Calculated properties

We ran GGA-PBEsol on tetragonal zirconium(IV) oxide (+3% uniaxial deformation along [100], cell otherwise fixed) and found that its strain-induced change in total energy is 10.40 meV/atom and its uniaxial stress (tension positive) is 10.19 GPa.
When BeCdZn2O4 [R3m] is calculated with MGGAC, the electron effective mass is 0.27 m0.
We ran GGA-PBEsol on monoclinic TiRu2Al3 [#6] and found that its volume is 15 A^3/atom.
When tetragonal Zr4AgGa [#97] (under uniaxial strain of -0.8% in the [100] direction) is calculated with HSE, the volume is 21 A^3/atom.
When hexagonal PtZn2Ga [#194] is calculated with GGA-PBEsol, the bulk modulus K is 135 GPa.
When Mg5Y3 [I4/mmm] is calculated with GGA-PBEsol, the bulk modulus K is 43 GPa.
When FeS [P4/nmm] (-2% uniaxial strain along [100]) is calculated with DFT-LDA, the mean density of states in a window of roughly ±0.2 eV centred on E_F is 0.528 states/eV per atom, the avg. Fermi velocity v_F is 3.144 10⁵ m/s, the strain-induced change in total energy is 1.762 meV/atom and the uniaxial stress (tension positive) is -1.551 GPa.
We ran PET-MAD-S 1.6 (machine-learned potential) on Li3TaS4 [P-43m] and found that its frequency of the lowest Γ-point optical mode (negative values denote imaginary frequencies) is 73.75 cm-1.